Si–Ge bond cleavage in SiH(GeH<sub>3</sub>)(SiH<sub>3</sub>)-GeH<sub>3</sub> (a cluster model of SiGe) by HF<sub>2</sub>⁻ in aqueous solution, 3 further explicit waters, etchant at 1 mol/L, associative path by ωB97M-V/SMD//B3LYP-D4 (remark: this method missed its lab check) -> ΔG<sub>RC</sub> relative to isolated reactants (T = 25 °C) 31.3 kJ/mol, Gibbs free energy of the first transition state (Si-F bond formation) relative to the separated reactants at 25 °C 60.8 kJ/mol, Gibbs energy change from the separated reactants to the first intermediate (adduct) at 25 °C 58.5 kJ/mol, Gibbs energy of the 2nd intermediate with respect to the infinitely separated reactants at 25 °C (bond ruptured, new group attached to the centre) 84.4 kJ/mol, Gibbs energy ΔG of transition state 3 (involving 2 hydrogen transfers) at 25 °C referenced to the reactants at infinite separation 95.0 kJ/mol, G(product complex) − G(separated reactants) at 25 °C -37.2 kJ/mol
aqueous cleavage of the Si-N bond of Si(NH2)2-NH in the ring Si(NH2)2NH(SiH2NH) (a cluster model of silicon nitride) by HF with H3O⁺, 3 further explicit waters, etchant at 1 mol/L, its parts already together, associative path by LC-ωPBE-D3(BJ)/SMD//B3LYP-D4 (remark: this method missed its lab check) -> ΔG<sub>RC</sub> relative to isolated reactants (T = 25 °C) -28.0 kJ/mol, ΔG<sub>TS1</sub> referenced to the separate reactants (Si–F bond making and H transfer, T = 25 °C) -13.3 kJ/mol, Gibbs energy change from the separated reactants to the first intermediate (adduct) at 25 °C -66.0 kJ/mol, free energy of intermediate 2 (an adduct) with respect to the isolated reactants at 25 °C -125.2 kJ/mol, Gibbs free energy of TS3 (Si-N bond cleavage) relative to the separated reactants at 25 °C -119.1 kJ/mol, G(product complex) − G(separated reactants) at 25 °C -236.4 kJ/mol
the aqueous cleavage of the Ge-O bond of GeH(GeH3)2-OH (a cluster model of germanium) by H2O2 (keeping its O-O bond), 3 further explicit waters, etchant at 1 mol/L, associative path by ωB97M-V/SMD//B3LYP-D4 (remark: this method missed its lab check) -> ΔG<sub>RC</sub> relative to isolated reactants (T = 25 °C) 22.2 kJ/mol, free energy of activation from the separated reactants to the first transition state at 25 °C (Ge–O bond formation with 2 hydrogen transfers) 99.6 kJ/mol, ΔG(INT) vs. separated reactants (adduct, 25 °C) 97.4 kJ/mol, Gibbs free energy of TS2 (Ge–O bond cleavage with 2 H transfers) relative to the separated reactants at 25 °C 97.8 kJ/mol, G(product complex) − G(separated reactants) at 25 °C 15.3 kJ/mol
B–O bond cleavage in B(OH)<sub>2</sub>-OB(OH)<sub>2</sub> (a cluster model of B<sub>2</sub>O<sub>3</sub>) by OH⁻ in aqueous solution, 3 further explicit waters, etchant at 1 mol/L, associative path by LC-ωPBE-D3(BJ)/SMD//B3LYP-D4 (remark: this method missed its lab check) -> ΔG<sub>RC</sub> relative to isolated reactants (T = 25 °C) -8.7 kJ/mol, ΔG<sub>TS1</sub> referenced to the separate reactants (B–O bond making and H transfer, T = 25 °C) 28.3 kJ/mol, ΔG(INT) vs. separated reactants (adduct, 25 °C) -22.2 kJ/mol, Gibbs free energy of TS2 (B–O bond cleavage) relative to the separated reactants at 25 °C 25.6 kJ/mol, G(product complex) − G(separated reactants) at 25 °C -19.1 kJ/mol
Si-H bond cleavage in Si(GeH<sub>3</sub>)<sub>2</sub>(SiH<sub>3</sub>)-H (SiGe cluster model) by aqueous OH⁻, 3 further explicit waters, etchant at 1 mol/L, associative path by ωB97M-V/C-PCM//B3LYP-D4 (remark: this method missed its lab check) -> ΔG<sub>RC</sub> relative to isolated reactants (T = 25 °C) 44.2 kJ/mol, Gibbs free energy of the first transition state (Si-O bond formation) relative to the separated reactants at 25 °C 43.7 kJ/mol, Gibbs energy change from the separated reactants to the first intermediate (adduct) at 25 °C 12.7 kJ/mol, Gibbs free energy of TS2 (Si–H bond cleavage) relative to the separated reactants at 25 °C 71.6 kJ/mol, Gibbs energy of the 2nd intermediate with respect to the infinitely separated reactants at 25 °C (bond ruptured, new group attached to the centre) 58.2 kJ/mol, G(product complex) − G(separated reactants) at 25 °C -59.2 kJ/mol
aqueous cleavage of the Si-As bond of SiH2(OH)-AsH2 (a cluster model of arsenic-doped silicon) by F⁻, 3 further explicit waters, etchant at 1 mol/L, associative path by r2SCAN-D4/SMD//B3LYP-D4 (remark: this method missed its lab check) -> ΔG<sub>RC</sub> relative to isolated reactants (T = 25 °C) 15.7 kJ/mol, Gibbs free energy of the first transition state (Si-F bond formation) relative to the separated reactants at 25 °C 39.2 kJ/mol, Gibbs energy change from the separated reactants to the first intermediate (adduct) at 25 °C 22.5 kJ/mol, Gibbs free energy of TS2 (Si–As bond cleavage) relative to the separated reactants at 25 °C 30.1 kJ/mol, Gibbs energy of the 2nd intermediate with respect to the infinitely separated reactants at 25 °C (bond ruptured, new group attached to the centre) 16.9 kJ/mol, ΔG(TS3, H transfer) vs. separated reactants at 25 °C 12.4 kJ/mol
aqueous HO<sub>2</sub>⁻ etch step that breaks the Hf-O bond of the HfO<sub>2</sub> model cluster Hf(OH)<sub>3</sub>-OHf(OH)<sub>3</sub> but not the etchant's O-O bond, 3 further explicit waters, etchant at 1 mol/L, a path on which the metal first binds the new group by ωB97M-V/C-PCM//B3LYP-D4 (remark: this method missed its lab check; includes the metal's uptake of water; the metal may hold too few waters; forms with a further bridge, which can be much lower, were left out) -> ΔG<sub>RC</sub> relative to isolated reactants (T = 25 °C) -168.9 kJ/mol, free energy of intermediate 1 (bond not yet cleaved, new ligand other than water bound to the metal) at 25 °C with respect to the separated reactants -209.3 kJ/mol, G<sub>rel</sub> of intermediate 2 after coordination of a new non-water ligand to the metal and before bond cleavage (25 °C, reference: separated reactants) -205.8 kJ/mol, Gibbs free energy of TS3 (Hf-O bond cleavage) relative to the separated reactants at 25 °C -142.2 kJ/mol, G(product complex) − G(separated reactants) at 25 °C -153.8 kJ/mol
oxidation of the Ge–Ge bond in the germanium cluster model GeH<sub>2</sub>(OH)–GeH<sub>3</sub> by HO<sub>2</sub>⁻ in aqueous solution, 3 further explicit waters, etchant at 1 mol/L, one-step oxidation by ωB97M-V/C-PCM//B3LYP-D4 (remark: this method missed its lab check) -> ΔG<sub>RC</sub> relative to isolated reactants (T = 25 °C) 16.8 kJ/mol, Gibbs energy of the transition state relative to the separated reactants (2 Ge-O bonds form, Ge-Ge breaks, O-O breaks and H transfer, 25 °C) 69.1 kJ/mol, G(product complex) − G(separated reactants) at 25 °C -352.7 kJ/mol